PBEsol ΔSCF on r2SCAN+rVV10 geometries run on SiO2(101) (α-cristobalite, single SiOH: 4.9 nm⁻²), C atom (in C12H31MoN4; bonded to 3 H and C; C-C 1.54 Å; one of 3 alike) of the adsorbed product of the step O-H* + Mo(NtBu)2(NMe2)2 → O-Mo(NtBu)(NHtBu)(NMe2)2*, coverage 0.61 × 10¹⁴ cm⁻² (remark: its lab check passed, but had no case like this; the product may have lower forms) finished: C 1s binding energy (referenced to the vacuum level of the adsorbate-free surface, calibrated to one measured line) = 290.74 eV
PBEsol ΔSCF on r2SCAN+rVV10 geometries run on Ru(0001), with a quarter layer of O in hcp hollows (2×2), C atom (in CH3; bonded to 3 H, and to Ru of the surface; one of 2 alike) of reacted InMe3 (split into CH3In (on Ru) and 2 × CH3 (on Ru)), coverage 0.99 per nm² (remark: its lab check passed, but had no case like this; other products may be lower) finished: carbon 1s electron binding energy below the Fermi level after calibration against a single experimental peak = 282.70 eV
HSE06 ΔSCF on r2SCAN+rVV10 geometries run on OH-terminated amorphous Al2O3 (7.2 OH nm⁻²), C atom (bonded to 2 H and 2 C; one of 2 alike) of intact adsorbed trimethyl(pyrrolidino)silane, coverage 0.90 × 10¹⁴ cm⁻² (remark: its lab check passed, but had no case like this; one small patch, and a learned potential made the glass; the surface is metastable, as it has a lower form; a bond of the surface opens) finished: C 1s binding energy (referenced to the vacuum level of the adsorbate-free surface, calibrated to one measured line) = 290.66 eV
PBEsol ΔSCF on r2SCAN+rVV10 geometries run on hydroxyl-covered monoclinic HfO2(-111) with OH densities of 2.3 nm⁻² (terminal) and 2.3 nm⁻² (bridging), C atom (bonded to 3 H and C; one of 2 alike) of intact adsorbed iPrOH, coverage 0.76 × 10¹⁴ cm⁻² (remark: its lab check passed, but had no case like this) finished: C 1s binding energy (referenced to the vacuum level of the adsorbate-free surface, calibrated to one measured line) = 290.16 eV